Computed values

When Na2SnTe4Zn [I-4, No. 82] is calculated with GGA-PBEsol, the lowest q = 0 optical phonon frequency ν_opt (minus sign if imaginary) is 26.37 cm⁻¹.
When F6PbW [Fm-3m, No. 225] is calculated with GGA-PBEsol, the VRH shear modulus G is 11.79 GPa, the aggregate Young's modulus Y (VRH) is 32.86 GPa, the elastic stiffness c11 is 118.8 GPa, the elastic stiffness c12 is 17.48 GPa, the elastic stiffness c44 is 1.48 GPa and the Poisson's ratio (Voigt–Reuss–Hill average) is 0.393.